pristine NiSi(010) in the Pnma setting with b as the smallest lattice parameter, surface Ni atom (bonded to 5 Si, and to I of the adsorbate; level with the adsorbate-free surface's top heavy atom) beside reacted SiH2I2 (split into SiH2 (on Ni and Si), I (on Ni) and I (on Si)), adsorbate coverage of 0.89 per nm² by PBEsol ΔSCF on r2SCAN+rVV10 geometries (remark: its lab check passed, but had no case like this; the thin slab distorts; the surface is metastable, as it has a lower form; its calibration, in a metal, may not carry over; other products may be lower) => binding energy of the Ni 2p3/2 photoemission line (zero at the Fermi level, calibrated using one measured line) 852.66 eV
bare NiAl(110), surface Ni atom (bonded to 6 Al and 4 Ni, and to C of the adsorbate; level with the adsorbate-free surface's top heavy atom) beside intact adsorbed CO, coverage 1.08 per nm² by PBEsol ΔSCF on r2SCAN+rVV10 geometries (remark: its lab check passed, but had no case like this) => binding energy of the Ni 2p3/2 photoemission line (zero at the Fermi level, calibrated using one measured line) 853.64 eV, Ni 2p3/2 binding energy shift relative to the substrate peak 0.77 eV
bare Ni(111) slab, surface Ni atom (bonded to 9 Ni; level with the surface's top heavy atom; one of 16 alike) by r2SCAN ΔSCF on r2SCAN+rVV10 geometries (remark: its calibration, in a metal, may not carry over; about the mean of a spin-split line) => binding energy of the Ni 2p3/2 photoemission line (zero at the Fermi level, calibrated using one measured line) 851.83 eV